DFT results

When the (0001) facet of KO2Y in R-3m, rhombohedral is calculated with r²SCAN, the surface energy is 0.78 J/m2.
When the (101) surface of stannite Cu2HgSiTe4 in I-42m is calculated with r2SCAN+rVV10, the surface energy is 0.49 J/m2.
When the (2 1 0) facet of AsBaIn in P4/nmm, tetragonal is calculated with r2SCAN+rVV10, the work function is 3.46 eV.
We ran r2SCAN+rVV10 on Na2N2F in R-3m and found that its calculated band gap is 0.00 eV.
When AlInS2Se in Cmc2_1, orthorhombic is calculated with r²SCAN, the bulk modulus is 26 GPa.
We ran LDA on Cu7Zn9 in Pm-3m and found that its volume is 12.0 Å³/atom.
When Ba3ZnTa2O9 in P-3m1 is calculated with MPB, on r2SCAN with the gap of HSE06, the least pitch of two waveguides at 450 nm is 732 nm.
We ran r2SCAN+rVV10 on As3ClSr5 in P6_3/mcm, hexagonal and found that its shear modulus is 23 GPa and its Young's modulus is 58 GPa.